First-principles data

Compound; Space group; Case; Functional; Remark; ΔE_f [eV]
tetragonal Ti2MoAl; #123; neutral Mo-site vacancy (VMo), 32-atom supercell, elemental reference states; PBEsol; -; 2.5
HfZrS2Te2; -; neutral antisite Hf on the Te sublattice (HfTe) (next to 1 Hf and 2 Zr) in a sheet, 36-atom supercell, elemental reference states; HSE06; doubtful: it includes the strain energy of another functional's geometry; 4.6
orthorhombic Zr5Ti3N4; #25; neutral O in an interstitial position (O_i), 36-atom supercell, elemental reference states; MACE-MPA-0 (machine-learned potential); -; -4.7
orthorhombic Ti5NbIr6; #71; neutral N in an interstitial position (N_i), 24-atom supercell, elemental reference states; MACE-MPA-0 (machine-learned potential); -; -0.8
orthorhombic In3Ga3As4Sb2; #25; neutral In-site vacancy (VIn) (site 2 of 3), 24-atom supercell, elemental reference states; HSE06; doubtful: it includes the strain energy of another functional's geometry; 2.6
Ba4Ca5; I4/mmm; neutral Ca interstitial, 27-atom cell, Ca-rich; PBEsol; -; 1.5
HfPtGe; Pnma; neutral Hf-on-Pt antisite, 24-atom cell, from the pure elements; rSCAN; doubtful: it includes the strain energy of another functional's geometry; 1.9
antiperovskite La3InN; -; neutral N-site vacancy (VN), 40-atom supercell, elemental reference states; PBEsol; doubtful; 3.8